{"compound": "TiCpCl3 adsorbed on Si-terminated C54-TiSi2(111)", "method": "detailed balance with unit sticking on r2SCAN+rVV10//rev-vdW-DF2", "remark": "the same calculation in rev-vdW-DF2 missed its lab check on binding energies", "log10 of the desorption rate constant in s⁻¹ at 200 °C": 11.3, "log10 of the desorption rate constant in s⁻¹ at 300 °C": 12.2, "log10 of the desorption rate constant in s⁻¹ at 400 °C": 12.9}
{"compound": "Sc_Al–Sc_Al complex at the 180° (10-10) DW in wurtzite-phase AlN", "system": "inversion boundary IDB* with zigzag structure, defect charge state 0, located at (0.333, 0.667, 0) and (-0.333, 0.333, 0.5) of the paraelectric parent cell, periodic wall area 93 Å² per defect, wall moved without bending", "method": "r2SCAN on r2SCAN+rVV10 geometries", "remark": "not checked against measurements", "highest overall energy barrier for domain-wall motion past the defect in the easier direction [eV]": 3.258, "overall barrier to wall passage through the defect, higher-barrier direction [eV]": 3.260, "ΔE‡ for motion of the undefected domain wall, same area of wall [eV]": 3.110}
{"compound": "the gas-phase reaction NbO(OEt)3 → NbO(OEt)2 + OEt", "method": "r2SCAN-D4//PBE0-D3(BJ)", "remark": "not checked against measurements", "BDE at 298 K [kJ mol⁻¹]": 432.2}
{"compound": "H-passivated AlN(0001)", "system": "reaction AlCl3(g) + H* → AlCl2* + HCl(g) (exchange with a surface group; the molecule's Cl atom bonds to the surface group's H atom, and the rest of the molecule stays on the surface) at a surface Al atom, 0.75 ML H coverage, 1.00 nm² surface cell", "method": "r2SCAN+rVV10", "transition-state interatomic distance of the Cl–H bond made in the reaction [angstrom]": 1.45, "R(Al-H) in the transition-state geometry, bond broken [angstrom]": 2.33, "R(Al-Cl) in the transition-state geometry, bond broken [angstrom]": 2.49, "lower bound on ν‡ (imaginary mode, absolute value) [cm^-1]": 442}
{"compound": "an interstitial O2 molecule in amorphous Ga-Zn oxide (Ga:Zn = 1:5)", "system": "at a site beside a void where it rests at charge 0 as a triplet O2 molecule, with O bonded to no metal, and O bonded to Zn at 2.38 Å", "method": "HSE06 hybrid DFT", "remark": "a learned potential made the glass; not checked against measurements, and a related check on crystals missed; one site in one model", "(0/-) level's depth below the conduction band minimum [eV]": 1.25}
{"compound": "hydroxylated monoclinic HfO2(-111), with 2.3 terminal OH and 2.3 bridging OH per nm²", "system": "N atom (in C6H15HfN2; bonded to 2 C and Hf, and to Hf of the surface; N-C 1.46 to 1.49 Å, N-Hf 2.15 Å, N-surface Hf 2.27 Å) of the adsorbed product of the step O-Hf(NEtMe)3* → O-Hf(NEtMe)(NMeCHMe)* + HNEtMe (earlier: Hf(NEtMe)4 binds at O-H and loses NEtMe as HNEtMe), coverage 0.76 per nm²", "method": "r2SCAN ΔSCF on r2SCAN+rVV10 geometries", "remark": "not checked against measurements; the product may have lower forms", "XPS chemical shift of N 1s referenced to N bonded to 2 C and one Hf in TEMAHf vapor [eV]": -0.04, "N 1s initial-state shift vs. N bonded to 2 C and Hf in TEMAHf vapor [eV]": 1.06, "relaxation contribution to the N 1s chemical shift, referenced to N bonded to 2 C and one Hf in the free Hf(NEtMe)4 molecule [eV]": -1.10}
{"compound": "CN adsorbed on Hf/N-terminated HfN(100)", "system": "1.03 nm² of surface per periodic cell", "method": "RPBE//rev-vdW-DF2", "remark": "not checked against measurements; lies above a mixture of thinner and denser layers in rev-vdW-DF2", "integral formation energy per adsorbate at 9.7 nm⁻² coverage, vs. CH4(g), NH3(g) and H2(g) [eV]": 2.93}
{"compound": "protonolysis reaction In(CH3)3(g) + HCOOH(g) → In(HCOO)(CH3)2(g) + CH4(g)", "method": "transition-state theory with Eckart tunneling on PW6B95-D3(BJ)//ωB97X-D3(BJ)", "remark": "the same calculation in ωB97M-V missed its lab check on rates; overstated, as the saddle lies below the reactants", "log10 of the high-pressure-limit rate constant (cm³ molecule⁻¹ s⁻¹) at 100 °C": -12.4, "log10 of the high-pressure-limit rate constant (cm³ molecule⁻¹ s⁻¹) at 200 °C": -12.9, "log10 of the high-pressure-limit rate constant (cm³ molecule⁻¹ s⁻¹) at 300 °C": -13.2, "log10 of the high-pressure-limit rate constant (cm³ molecule⁻¹ s⁻¹) at 400 °C": -13.4}
{"compound": "reaction Ru(dmbd)(CO)3(g) + 3 O2(g) → Ru(s) + 9 CO(g) + 5 H2(g)", "system": "dmbd: 2,3-dimethylbutadiene", "method": "CCSD(T) with measured sublimation enthalpies", "298 K reaction enthalpy [eV]": -5.75}
{"compound": "amorphous phase of In-Ga-Zn-O with 3:1:2 cation stoichiometry", "system": "O atom (neighbours Ga at 1.86 Å (which has 4 O), Ga at 1.96 Å (4 O), In at 2.27 Å (5 O), In at 2.57 Å (6 O); 2.08 Å from the defect) at an O vacancy (charge 0; the missing O was bonded to 1 In, 2 Ga and 1 Zn; nearest metals In at 1.7 Å, Ga at 2.0 Å, Zn at 2.1 Å, Ga at 2.2 Å and In at 3.7 Å)", "method": "LAK on r2SCAN geometries", "remark": "such values missed their lab check; a learned potential made the glass; it may ionize in a larger cell", "¹⁷O NMR quadrupolar coupling parameter C_Q [MHz]": 4.80, "ηQ": 0.14}
{"compound": "gaseous TiF4(OH2)", "system": "name: aquatetrafluorotitanium", "method": "ωB97M-V//ωB97X-D3(BJ)", "remark": "not checked against measurements; DFT may falsely share the charge between the ion's pieces", "adiabatic ionization energy (cation is a weakly bound complex of fragments) [eV]": 11.81}
{"compound": "Mo((CH3)3CN)2(CH3NCH2)(N(CH3)2) adsorbed on Mo(110) precovered with 24.0 B per nm²", "system": "1.75 nm² cell", "method": "rev-vdW-DF2", "remark": "the search may have missed a lower arrangement of the layer", "minimum adsorbate–surface Mo–B distance [angstrom]": 2.19, "shortest bond from adsorbate Mo to surface Mo [angstrom]": 3.38, "minimum adsorbate–surface N–B distance [angstrom]": 1.46, "maximum Mo–N bond distance in the adsorbate [angstrom]": 2.41, "maximum C–N bond distance in the adsorbate [angstrom]": 1.53, "largest C-C bond length inside the adsorbate [angstrom]": 1.55}
{"compound": "CH3C(O)OOH + SiH(GeH3)(SiH3)2 → CH3COOH + SiH(GeH3)(SiH3)(OSiH3) (in water)", "system": "solutes in molecular (undissociated) form, 1 M in pure water, implicit solvation only", "method": "ωB97M-V/SMD//B3LYP-D4", "remark": "checked against only a few measurements", "Gibbs free energy of reaction at 25 °C [kJ mol⁻¹]": -483.1, "electronic reaction energy [kJ mol⁻¹]": -488.8}
{"compound": "substrate-free Hf0.5Zr0.5O2 film 6 cation layers thick, cut parallel to the (-111) plane of the monoclinic P21/c crystal", "system": "Hf and Zr in alternate planes, bare, doped with 2 Gd for Hf and 1 O vacancy per 44 Å² cell, dopants in the second cation layer", "method": "r2SCAN on r2SCAN+rVV10 geometries", "remark": "the same calculation in r2SCAN+rVV10 missed its lab check; includes a move of the O vacancy to the surface", "segregation energy relative to the film center (negative if favorable) [eV per Gd]": -0.499}
{"compound": "GaInO4Zn", "space_group": "P2/m", "system": "Si incorporated on the Ga sublattice adjacent to the In vacancy (Si_Ga–V_In), cations ordered, energetically most favourable configuration at each charge", "method": "r2SCAN meta-GGA", "remark": "not checked against measurements", "trace of the relaxation volume tensor for q = -2, EF at the VBM [Å3]": -4.4, "relaxation volume in charge state -2 with the Fermi level at the conduction band minimum [Å3]": -10.7, "linear strain dependence of the formation energy under in-plane biaxial tension on (001), defect charge -2, Fermi level pinned at the valence band edge [meV/%]": 94, "formation energy change per unit tensile strain under [100] uniaxial stress, q = -2, EF at the valence band maximum [meV/%]": 24}
{"compound": "gaseous InCl(OH)2⁺", "system": "doublet, cation of: chlorodihydroxoindium", "method": "ωB97X-D3(BJ)", "In-Cl internuclear distance [angstrom]": 2.209, "shortest In–O bond length (central atom to ligand) [angstrom]": 1.908, "maximum centre-to-ligand In–O distance [angstrom]": 2.330, "Cl-In-O bond angle (min.) [deg]": 105, "largest ∠Cl–In–O [deg]": 169, "oxygen–indium–oxygen angle [deg]": 86}